We ran PBEsol on the (112̄0) rhombohedral IrCo₂AgAl₄ surface (R3̄m, No. 166) (10.4 Å film) and found that its γ_surf is 1.67 J m-2.
We ran HSE06 on hexagonal HfCoAl (P6̄2m, No. 189) (remark: doubtful: it includes the strain energy of another functional's geometry) and found that its formation energy from the elements is -0.37 eV/atom.
When tetragonal Cs₂ThIBr₅ (I4mm, No. 107) is calculated with HSE06, the formation energy from the elements is -2.01 eV/atom.
We ran HSE06 on a neutral Co monovacancy (next to 6 Co, 1 Cu and 7 Ti) in rhombohedral Ti₃Co₄Cu (R3̄m, No. 166) (32-atom cell) and found that its electronic density of states near the Fermi level (within about 0.4 eV) is 0.324 states/eV per atom.
When a neutral Al vacancy in CrIrAl2 (Fm-3m) (32-atom cell) is calculated with PBEsol+DMFT, the largest long-lived d-shell local moment in the paramagnetic state is 3.333 Bohr magnetons and the largest instantaneous d-shell magnetic moment is 3.578 Bohr magnetons.
When Ca-site Na (site 2 of 2) in monoclinic Ca₂ScAgTe₄ (P2/m, No. 10) (1 in 8) is calculated with PBEsol, the substitutional energy is 1.85 eV.
We ran r2SCAN+D3(BJ)-ATM on Cd substituting for Ag in NbPd9Ag2 (P4/mmm) (1 in 4) and found that its substitutional energy is -0.97 eV.
We ran r2SCAN+rVV10 on a neutral Cu monovacancy (site 2 of 3) in orthorhombic Pt₂NiCu₅ (Pbam, No. 55) (32-atom cell, from the pure elements) and found that its defect formation energy is 1.44 eV.
We ran HSE06 on trigonal Sc₃Pd₂Al₃Si (P31m, No. 157) and found that its electronic density of states near the Fermi level (within about 0.4 eV) is 0.324 states/eV per atom.
We ran WC on the (010) monoclinic Sr₂Bi₂O₂Te₃ surface (C2/m, No. 12) (8.5 Å film) and found that its calculated smallest valence-to-conduction band gap at the same k-point is 0.917 eV.
We ran r2SCAN on Ni-site Cu (site 1 of 2) in tetragonal Mn₃Fe₃Co₂Ni₂ (P4mm, No. 99) (25% Cu) and found that its electronic density of states near the Fermi level (within about 0.4 eV) is 0.852 states/eV per atom, its spin polarization around the Fermi energy is -16.88 %, its total magnetic moment per cell is 43.69 Bohr magnetons and its largest atomic spin magnetic moment is 3.301 Bohr magnetons.
We ran r2SCAN on a neutral N monovacancy (site 7 of 7) in monoclinic Zr₃Nb₄N₇ (Cm, No. 8) (42-atom cell, from the pure elements) and found that its defect formation energy is 2.79 eV.